With TASK, we obtain for HgZnMg$_4$As$_4$ (P3m1, trigonal) (-4.5% uniaxial strain along [0001]) an onset of strong absorption (10 per μm) of 2.242 eV, a reflectance at 589 nm of 33.27 %, a refractive index at 589 nm of 3.704, an extinction coefficient at 589 nm of 0.273, a refractive index at 193 nm of 1.692 and an extinction coefficient at 193 nm of 2.683.

With HSE06, we obtain for Mg$_3$CdS$_4$ (Pmm2, orthorhombic) an onset of strong absorption (10 per μm) of 4.737 eV, a reflectance at 589 nm of 12.20 %, a refractive index at 589 nm of 2.073, an extinction coefficient at 589 nm of 0.000, a refractive index at 193 nm of 2.901 and an extinction coefficient at 193 nm of 0.941.

Calculations on strontium peroxide (Pnma, orthorhombic) with TASK yield an onset of strong absorption (10 per μm) of 7.697 eV, a reflectance at 589 nm of 5.108 %, a refractive index at 589 nm of 1.584, an extinction coefficient at 589 nm of 0.000, a refractive index at 193 nm of 1.687 and an extinction coefficient at 193 nm of 0.026.

Calculations on CuSrSF (P4/nmm, tetragonal) (-3.6% uniaxial strain along [001]) with PBEsol yield an onset of strong absorption (10 per μm) of 2.779 eV, a reflectance at 589 nm of 22.35 %, a refractive index at 589 nm of 2.789, an extinction coefficient at 589 nm of 0.105, a refractive index at 193 nm of 2.416 and an extinction coefficient at 193 nm of 0.880.

With r2SCAN, we obtain for SnTl$_2$SeTe (P2$_1$/m, monoclinic) (on the lattice of K2SnSeTe) (remark: doubtful) an onset of strong absorption (10 per μm) of 1.342 eV and a reflectance at 589 nm of 38.78 %.

With mBJ, we obtain for cubic GeTiO$_3$ an onset of strong absorption (10 per μm) of 3.608 eV, a reflectance at 589 nm of 23.73 %, a refractive index at 589 nm of 2.900, an extinction coefficient at 589 nm of 0.000, a refractive index at 193 nm of 1.831 and an extinction coefficient at 193 nm of 2.272.

With HLE17, we obtain for CaSbO$_3$ (R$\bar{3}$, rhombohedral) an onset of strong absorption (10 per μm) of 2.441 eV, a reflectance at 589 nm of 19.73 %, a refractive index at 589 nm of 2.598, an extinction coefficient at 589 nm of 0.002, a refractive index at 193 nm of 2.072 and an extinction coefficient at 193 nm of 1.039.

Calculations on Hg$_3$Cd$_5$S$_8$ (P3m1, trigonal) (P3m1 order with 25% unlike pairs) with r2SCAN yield an onset of strong absorption (10 per μm) of 2.568 eV, a reflectance at 589 nm of 20.52 %, a refractive index at 589 nm of 2.615, an extinction coefficient at 589 nm of 0.306, a refractive index at 193 nm of 2.493 and an extinction coefficient at 193 nm of 1.110.